First-principles data

Formula	Method	Remark	Result
monoclinic SrBi2O4(100)/cubic InAs(110) junction	r²SCAN+rVV10 with HSE06 band edges	-	valence band lineup (SrBi2O4 measured from InAs) -2.14 eV; conduction band lineup (SrBi2O4 measured from InAs) 1.10 eV
ZnO/Mg0.0625Cd0.25Zn0.6875O heterostructure, strained to ZnO (10−10)	HSE06 + spin-orbit coupling	this method failed a lab check: barrier for holes	valence band lineup (ZnO measured from Mg0.0625Cd0.25Zn0.6875O) -0.0615 eV
P-6m2 TaN(10-10) on P-3m1 CaMg2Bi2(0001), fit 2	r²SCAN+rVV10 with HSE06 band edges	this method failed a lab check: a barrier's change between two metals on one substrate	Schottky barrier height for electrons 1.15 eV
cubic Cu3TaSe4(100)/cubic GaAs(100) junction, coincidence cell 2	r²SCAN+rVV10 with HSE06 band edges	-	valence band lineup (Cu3TaSe4 measured from GaAs) -1.20 eV; conduction band lineup (Cu3TaSe4 measured from GaAs) -0.107 eV
bilayer with PtSeTe on top of HfNBr	r²SCAN+rVV10	-	E_bind 13.5 meV Å⁻²; interlayer spacing 3.75 angstrom; interfacial dipole 0.0983 eV
orthorhombic Ag2GeO3(010)/trirutile Bi2MgO6(101) junction	r²SCAN+rVV10 with HSE06 band edges	-	valence band lineup (Ag2GeO3 measured from Bi2MgO6) 0.848 eV; conduction band lineup (Ag2GeO3 measured from Bi2MgO6) 1.02 eV
TiGe2 on InAlAs2(110)	r²SCAN with HSE06 band edges	this method failed a lab check: a barrier's change between two contacts on one III–V crystal; this method failed a lab check: a barrier's change between two nitrides or other such compounds on Si or Ge	Schottky barrier height for electrons 0.548 eV; Schottky barrier height for holes 0.812 eV
orthorhombic PdS2(001)/cubic NaCl(100) junction	r²SCAN+rVV10 with HSE06 band edges	-	valence band lineup (PdS2 measured from NaCl) 2.43 eV; conduction band lineup (PdS2 measured from NaCl) -3.35 eV